Computed values

compound  space group  case  method  result
HfNbN2 (hafnium niobium nitride)  I41/amd, #141  lattice fixed to that of TiNbN2  DFT-PBE  average nearest-neighbor distance 2.163 Å; average nearest-neighbor distance at the 6-coordinate Hf site 2.167 Å
La2ScAlO6 (lanthanum scandium aluminum oxide)  P4/mmm, #123  lattice fixed to that of La2FeAlO6  DFT-PBEsol  average nearest-neighbor distance 2.010 Å; average nearest-neighbor distance at the 6-coordinate Sc site 1.929 Å
MnRu3  P4/mmm  on the lattice of MnNi3  DFT-PBE  average nearest-neighbor distance 2.463 Å; average nearest-neighbor distance at the 12-coordinate Ru site 2.525 Å
SnSi3C4  P-43m, #215  +1.6% strain along the [111] axis, no transverse cell relaxation  DFT (LDA)  average nearest-neighbor distance 1.931 Å; smallest first-neighbour distance of tin 2.097 Å; largest Sn–ligand distance in the first coordination shell 2.107 Å
intermetallic Y2Li2MgSn  P3m1, #156  lattice fixed to that of Y2Ag2MgSn  DFT-PBE  average nearest-neighbor distance 2.922 Å; mean distance between the Li site and its first-shell neighbors 3.063 Å
pyrochlore lanthanum dititanate  -  +1.5% strain along the [110] axis, no transverse cell relaxation  DFT-r2SCAN  average nearest-neighbor distance 2.071 Å; smallest first-neighbour distance of titanium 1.992 Å; largest Ti–ligand distance in the first coordination shell 2.019 Å
InAlAsSb  P3m1  on the lattice of InAlPSb  DFT-PBEsol  average nearest-neighbor distance 2.518 Å; average nearest-neighbor distance at the 4-coordinate As site 2.560 Å
Ga2TeSe  P3m1, #156  -  r2SCAN+D3(BJ)  average nearest-neighbor distance 2.496 Å; lattice parameter along the a axis 3.921 Å; cell length c 16.41 Å; average nearest-neighbor distance at the 4-coordinate Ga site 2.530 Å
LaHf2TaO8 (lanthanum hafnium tantalum oxide)  I-4, #82  lattice fixed to that of LuHf2TaO8  DFT-r2SCAN  average nearest-neighbor distance 1.989 Å; average nearest-neighbor distance at the 8-coordinate La site 2.367 Å
VTiO4 (vanadium titanium oxide)  Cmmm, #65  lattice fixed to that of ZrTiO4  DFT-PBE  average nearest-neighbor distance 2.013 Å; average nearest-neighbor distance at the 6-coordinate V site 2.029 Å
Ca3GeS  Imma, #74  -4.5% strain along the [010] axis, no transverse cell relaxation  DFT-r2SCAN  average nearest-neighbor distance 2.728 Å; smallest first-neighbour distance of calcium 2.678 Å; largest Ca–ligand distance in the first coordination shell 2.880 Å
HfTiGeSi3  C2, #5  +2.4% (001) biaxial strain, out-of-plane dimension fixed  DFT-PBE  average nearest-neighbor distance 2.640 Å; smallest first-neighbour distance of germanium 2.632 Å; largest Ge–ligand distance in the first coordination shell 3.368 Å
MgCdZnO3 (magnesium cadmium zinc oxide)  Cm, #8  +1.5% (001) biaxial strain, out-of-plane dimension fixed  DFT-r2SCAN  average nearest-neighbor distance 2.020 Å; smallest first-neighbour distance of magnesium 1.962 Å; largest Mg–ligand distance in the first coordination shell 2.046 Å
HgBiSe2S  -  2D sheet  DFT-PBEsol  average nearest-neighbor distance 2.434 Å; vertical distance between the top and bottom atoms 4.224 Å; lattice parameter along the a axis 5.772 Å; unit-cell edge length b 7.728 Å; average nearest-neighbor distance at the 4-coordinate Bi site 2.926 Å
TiSi  Cmmm  +2% uniaxial strain along [010], other dimensions held  DFT-PBE  average nearest-neighbor distance 2.635 Å; smallest first-neighbour distance of silicon 2.635 Å; largest Si–ligand distance in the first coordination shell 2.873 Å
intermetallic Ni3Al4  C2/m, #12  -2.4% strain along the [100] axis, no transverse cell relaxation  DFT-PBEsol  average nearest-neighbor distance 2.373 Å; smallest first-neighbour distance of nickel 2.337 Å; largest Ni–ligand distance in the first coordination shell 2.486 Å
palladous oxide  P42/mmc, #131  lattice fixed to that of NiO  DFT-PBEsol  average nearest-neighbor distance 1.864 Å; average nearest-neighbor distance at the 4-coordinate Pd site 1.864 Å
Ge3SnS8  P-4m2  on the lattice of Hf3SnS8  DFT-PBE  average nearest-neighbor distance 2.464 Å; average nearest-neighbor distance at the 4-coordinate Ge site 2.446 Å
MgCdZn2O4 (magnesium cadmium zinc oxide)  Cm, #8  +3% strain along the [010] axis, no transverse cell relaxation  DFT-PBEsol  average nearest-neighbor distance 2.012 Å; smallest first-neighbour distance of zinc 1.968 Å; largest Zn–ligand distance in the first coordination shell 2.050 Å
dirhodium trioxide  R-3c, #167  +1.5% (10-10) biaxial strain, out-of-plane dimension fixed  DFT-PBE  average nearest-neighbor distance 2.073 Å; smallest first-neighbour distance of oxygen 2.073 Å; largest O–ligand distance in the first coordination shell 2.106 Å
AuGaSe2 (gold gallium selenide)  P3m1, #156  -  DFT-PBE  average nearest-neighbor distance 2.515 Å; lattice parameter along the a axis 4.263 Å; average nearest-neighbor distance at the 4-coordinate Ga site 2.589 Å
IrAsI  -  2D sheet, in-plane strain: +1.5%, biaxial  DFT (LDA)  average nearest-neighbor distance 2.539 Å; vertical distance between the top and bottom atoms 2.721 Å; smallest first-neighbour distance of arsenic 2.417 Å; largest As–ligand distance in the first coordination shell 2.417 Å
Ti2SiGe  Pmmm, #47  -1.5% (001) biaxial strain, out-of-plane dimension fixed  DFT-PBEsol  average nearest-neighbor distance 2.577 Å; smallest first-neighbour distance of silicon 2.577 Å; largest Si–ligand distance in the first coordination shell 2.861 Å
intermetallic Fe7Co4Ni3  P4/mmm, #123  -2.25% strain along the [001] axis, no transverse cell relaxation  DFT-PBEsol  average nearest-neighbor distance 2.409 Å; smallest first-neighbour distance of nickel 2.410 Å; largest Ni–ligand distance in the first coordination shell 2.854 Å
shandite-type Co3InSnS2  -  +1.5% shear, axes [11-20] and [0001]  DFT-PBE  average nearest-neighbor distance 2.313 Å; smallest first-neighbour distance of sulfur 2.161 Å; largest S–ligand distance in the first coordination shell 2.170 Å
tsumoite (bismuth monotelluride)  -  +1.5% shear, axes [0001] and [1-100]  PBE+D3(BJ)  average nearest-neighbor distance 3.090 Å; smallest first-neighbour distance of bismuth 3.055 Å; largest Bi–ligand distance in the first coordination shell 3.253 Å
zinc indate  I4/mmm, #139  lattice fixed to that of ZnLa2O4  DFT-PBEsol  average nearest-neighbor distance 2.031 Å; mean distance between the In site and its first-shell neighbors 2.095 Å
In5GaTe2Se4  -  sheet, -1.5% biaxial strain in its plane  DFT-PBEsol  average nearest-neighbor distance 2.629 Å; vertical distance between the top and bottom atoms 5.630 Å; smallest first-neighbour distance of gallium 2.475 Å; largest Ga–ligand distance in the first coordination shell 2.603 Å
GaSc2AlB2N6  Cm  +2% uniaxial strain along [100], other dimensions held  DFT-PBE  average nearest-neighbor distance 1.742 Å; smallest first-neighbour distance of scandium 2.031 Å; largest Sc–ligand distance in the first coordination shell 2.598 Å
tetragonal WSi2  I4/mmm  +2% uniaxial strain along [001], other dimensions held  DFT-PBEsol  average nearest-neighbor distance 2.620 Å; smallest first-neighbour distance of silicon 2.620 Å; largest Si–ligand distance in the first coordination shell 2.671 Å
TiTaS2Te2  -  sheet, -1% biaxial strain in its plane  DFT-PBEsol  average nearest-neighbor distance 2.531 Å; vertical distance between the top and bottom atoms 3.821 Å; smallest first-neighbour distance of tantalum 2.444 Å; largest Ta–ligand distance in the first coordination shell 2.444 Å
GaAl5PAs5  Cm, #8  lattice fixed to that of InAl5PAs5  DFT-r2SCAN  average nearest-neighbor distance 2.458 Å; average nearest-neighbor distance at the 4-coordinate Ga site 2.479 Å